Computed values

formula & space group & theory & remark & result \\
\hline
GaIn₂Ni₂ & Immm & r2SCAN meta-GGA & - & Fermi-level density of states 0.40 per eV per atom \\
FeSrNaF₆ & P2₁2₁2₁ & r2SCAN+U & - & ΔHf -3.28 eV per atom \\
SnMg₂Sr & P4/nmm & r2SCAN meta-GGA & - & ΔHf -0.38 eV per atom \\
ordered Hg₀.₅Cd₀.₅Se₀.₅S₀.₅ & R3m & r2SCAN+rVV10 & - & pressure derivative of the band gap 28.1 meV/GPa; calculated hydrostatic deformation potential of the gap (dE_g/dlnV) -1.62 eV; calculated hydrostatic deformation potential of the lowest direct gap (dE/d ln V) -1.62 eV; modulus of hydrostatic compression 57.7 GPa \\
Mg₃La₆N & R3̄m & r2SCAN meta-GGA & - & average net Bader charge per La atom 0.53 e; average net Bader charge per Mg atom -0.46 e; average net Bader charge per N atom -1.81 e \\
Ag3Cl3F2 & Cm & r2SCAN meta-GGA & - & E_above_hull 53 meV atom⁻¹; cohesive energy per atom 2.61 eV per atom; mass density 4.29 g/cm³ \\
AuZr₄C₂Sb & P6̄m2 & r2SCAN meta-GGA & - & ΔHf -0.83 eV per atom \\
VFeTe₄ & Pmn2₁ & r2SCAN+rVV10 & - & electron occupation of the 3d subshell per iron atom 6.7; band center ε_3d − EF of occupied Fe states -2.99 eV; electron occupation of the 3d subshell per vanadium atom 3.9; band center ε_3d − EF of occupied V states -1.87 eV; electron occupation of the 5s subshell per tellurium atom 1.9; band center ε_5s − EF of occupied Te states -11.50 eV \\
GaCa₈Ge₂ & C2/m & r2SCAN meta-GGA & - & log-log slope of magnetic moment versus volume 0.91; modulus of hydrostatic compression 27.2 GPa \\
Gd₆PoO₁₂ & R3̄ & r2SCAN meta-GGA & - & site-averaged Gd spin moment (incl. induced contributions) 7 Bohr magnetons \\
BaHf(PO4)2 & C2/m & r2SCAN meta-GGA & - & mh* (∥ b) 1.9 m_e; hole effective mass at 28° from the c axis 2.8 m_e \\
GaBiSbO₆ & P3̄1c & r2SCAN meta-GGA & - & Fermi-level density of states 0.23 per eV per atom \\
Rh₄HfSc₅ & P4/mmm & r2SCAN meta-GGA & - & compression modulus 125 GPa \\
InZr₃C₂ MAX phase & - & r2SCAN meta-GGA & - & calculated energy gap 0.00 eV \\
Pd₂Gd₃ & P2₁/c & r2SCAN meta-GGA & - & 44 component of the elastic stiffness tensor in Voigt notation 18.6 GPa; 55 component of the elastic stiffness tensor in Voigt notation 28.6 GPa; 66 component of the elastic stiffness tensor in Voigt notation 24.4 GPa; 15 component of the elastic stiffness tensor in Voigt notation 1.8 GPa; 25 component of the elastic stiffness tensor in Voigt notation 0.0 GPa; 35 component of the elastic stiffness tensor in Voigt notation 0.8 GPa \\
Sn₃Y₄La₂O₂ & I4/mmm & r2SCAN meta-GGA & - & main component Vzz of the EFG tensor at La -2.99 ×10²¹ V/m²; lanthanum electric field gradient (EFG) asymmetry parameter 0.00; La NQCC (absolute value) 14.9 MHz; highest nuclear quadrupole resonance frequency of lanthanum 3.20 MHz; main component Vzz of the EFG tensor at Y -4.61 ×10²¹ V/m²; yttrium electric field gradient (EFG) asymmetry parameter 0.07 \\
Sn₆Nb₆Tb & P6/mmm & r2SCAN meta-GGA & - & Fermi-level density of states 0.17 per eV per atom \\
PaAuCsS₃ & Cmcm & r2SCAN+rVV10 & - & electron DOS mass mde 11 m_e; effective density of states in the conduction band at 300 K 8.6e+20 cm⁻³; energy difference from the first conduction band to the next with the same spin 0.00 eV; hole DOS mass mdh 25 m_e; hole effective density of states (Nv) at 300 K 3.1e+21 cm⁻³; energy separation to the next valence band of the same spin 0.00 eV \\
VYGe & P4/nmm & r2SCAN meta-GGA & metallic, and in good metals electrons carry most of the heat & B/G 1.67; vl 5.49 km/s; transverse wave speed cT 3.17 km/s; mean sound velocity vm 3.52 km/s; T_Debye 390 K; theoretical minimum κL 0.91 W m⁻¹ K⁻¹ \\
RbCsSiSeS₂ & C2/m & r2SCAN+rVV10 & - & centroid of the occupied Se 4p PDOS (E_VBM = 0) -1.14 eV; electron occupation of the 3p subshell per sulfur atom 4.9; centroid of the occupied S 3p PDOS (E_VBM = 0) -2.09 eV \\
Cu₂YLaGeSi & P3m1 & r2SCAN meta-GGA & - & average net Bader charge per La atom 1.53 e; average net Bader charge per Y atom 1.75 e; average net Bader charge per Cu atom -0.50 e; average net Bader charge per Ge atom -1.16 e; average net Bader charge per Si atom -1.11 e \\
VAlLa₃Se₇ & P6₃ & r2SCAN+rVV10 & - & average net Bader charge per La atom 1.86 e; average net Bader charge per Al atom 2.24 e; average net Bader charge per V atom 1.19 e; average net Bader charge per Se atom -1.29 e \\
MoOF & P3m1 & r2SCAN+U+rVV10 & - & average net Bader charge per Mo atom 1.99 e; average net Bader charge per O atom -1.21 e; average net Bader charge per F atom -0.77 e \\
UBa₂Na₃O₆ & C2/m & r2SCAN+U & - & electron DOS mass mde 2.5 m_e; effective density of states in the conduction band at 300 K 9.8e+19 cm⁻³; energy difference from the first conduction band to the next with the same spin 0.33 eV; spin splitting between the conduction band edges 0.17 eV; hole DOS mass mdh 19 m_e; hole effective density of states (Nv) at 300 K 2e+21 cm⁻³ \\